Calculated properties

With RPBE on rescaled r²SCAN geometries, we obtain for a freestanding (111) thin film (t = 1.24 nm) of NiSi2 (nickel disilicide) (#225) (12 atomic layers, both faces Si-terminated and cut 0.78 Å above the next Ni layer, with 8 Cl atoms/nm² adsorbed in an ordered layer on the top face, 300 K, current along [1-21]) (remark: not checked against measurements) a ballistic conductance per unit width G/W of 7.38 G₀/nm, an area-normalized ballistic conductance of 0.452 ×10¹⁵ S/m², a ratio of ballistic conductance per cross-sectional area to that of the bulk of 0.728, a conductivity relative to bulk at the same constant relaxation time of 0.631 and a ballistic conductance ratio G/G_clean (same crystallographic direction) of 0.819. With PBEsol on rescaled r²SCAN geometries, we obtain for a freestanding (0001) thin film (t = 0.86 nm) of Os (osmium) (#194) (4 atomic layers, 300 K, current along [1-100]) (remark: not checked against measurements) a ballistic conductance per unit width G/W of 16.3 G₀/nm, an area-normalized ballistic conductance of 1.46 ×10¹⁵ S/m², a ratio of ballistic conductance per cross-sectional area to that of the bulk of 1.29 and a conductivity relative to bulk at the same constant relaxation time of 1.11. Calculations on a free-standing 1.18 nm thick (111) film of Al3Sc (Pm-3m) (5 atomic layers, with 3.5 N atoms/nm² adsorbed in an ordered layer on the top face, 300 K, current along [1-21]) with DFT (r2SCAN) (remark: not checked against measurements) yield a width-normalized ballistic conductance at ΔEF = -0.2 eV of 5.64 G₀/nm, a width-normalized ballistic conductance at ΔEF = -0.1 eV of 5.37 G₀/nm, a width-normalized ballistic conductance at ΔEF = +0.1 eV of 4.22 G₀/nm and a width-normalized ballistic conductance at ΔEF = +0.2 eV of 4.52 G₀/nm. With DFT (r2SCAN), we obtain for a freestanding (110) thin film (t = 3.04 nm) of NiAl (nickel monoaluminide) (#221) (15 atomic layers, 300 K, current along [001]) (remark: not checked against measurements) a ballistic conductance per unit width G/W of 36.9 G₀/nm, an area-normalized ballistic conductance of 0.942 ×10¹⁵ S/m², a ratio of ballistic conductance per cross-sectional area to that of the bulk of 0.954 and a conductivity relative to bulk at the same constant relaxation time of 0.843.